Simulation summary

[r2SCAN+rVV10] SiH(NMe2)3 adsorbed on bare GaN(10-10), coverage 1.01 per nm², reacted: split into SiC4H13N2 (on Ga and N) and C2H6N (on Ga), 1 Si-N bond opened (remark: not checked against measurements; other products may be lower): adsorption energy of the reacted state relative to the gas-phase molecule (negative if exothermic) = -3.47 eV
[ωB97M-V//r2SCAN+rVV10] MeOH adsorbed on bare amorphous Al2O3, coverage 0.90 per nm², reacted: split into CH3O (on Al) and H (on O), 1 O-H bond opened (remark: not checked against measurements; one small patch, and a learned potential made the glass; other products may be lower): adsorption energy of the reacted state relative to the gas-phase molecule (negative if exothermic) = -2.13 eV